crystal & symmetry & case & method & remark & surface energy γ [J m-2] \\
\hline
(331)-oriented pyrochlore Y$_2$Ge$_2$O$_7$ surface & - & - & PBEsol & may be polar & 1.53 \\
(0001)-oriented CuTi$_6$N$_3$S$_6$ surface & P$\bar{3}$1m & - & r2SCAN & - & 0.33 \\
AgCd$_2$AlS$_4$ (silver cadmium aluminum sulfide) & I$\bar{4}$2m & (110) slab & r2SCAN & - & 0.52 \\
Zr$_2$Fe$_3$Ni intermetallic & R$\bar{3}$m & (20$\bar{2}$5) slab & r2SCAN & - & 2.47 \\
V$_4$Mo$_3$Tc intermetallic & Pmmm & (111) slab & r2SCAN & - & 3.05 \\
Sr2IrVO6 & I4/m & (121) surface & r2SCAN+U & may be polar & 1.28 \\
Na$_3$Ti$_8$N$_{12}$ (sodium titanium nitride) & P$\bar{3}$m1 & (01$\bar{1}$1) slab & r2SCAN & - & 0.91 \\
MgTaZn$_6$ intermetallic & Fm$\bar{3}$m & (100) slab & r2SCAN & - & 1.61 \\